| compound | symmetry | system | functional | strain perpendicular to the (001) plane [%] |
|---|---|---|---|---|
| AlPt2Ti | P4/mmm | (001) biaxial strain, ε = -2% | r2SCAN | 2.554 |
| Pd2PtW | I4/mmm | (001) biaxial strain, ε = +3% | r2SCAN | -3.418 |
| CdSc2Zr | P4/mmm | +2.25% biaxial strain in the (001) plane | r2SCAN | -2.894 |
| Fe5Si7 | I4mm | (001) biaxial strain, ε = -2% | PBEsol | 2.447 |
| FeCo2Ga3 | P4/mmm | +1% biaxial strain in the (001) plane | PBEsol | -0.997 |
| Pb4S2SnTe3 | I4mm | (001) biaxial strain, ε = -0.8% | HSE06 | 0.271 |
| RuCu2O5 | I4mm | -0.8% biaxial strain in the (001) plane | rev-vdW-DF2 | 1.185 |
| K2NiF4-type Ca2GeO4 | I4/mmm | -0.75% biaxial strain in the (001) plane | HSE06 | 0.535 |
| MoNb12W3 | I4/mmm | (001) biaxial strain, ε = -1% | r2SCAN | 0.985 |
| Ni7AlGe2 | I4/mmm | +0.75% biaxial strain in the (001) plane | r2SCAN | -1.017 |
| MgBi2O6 | P42/mnm | +1% biaxial strain in the (001) plane | r2SCAN | -0.634 |
| Ta3Ru | P4/mmm | -0.75% biaxial strain in the (001) plane | r2SCAN | 0.747 |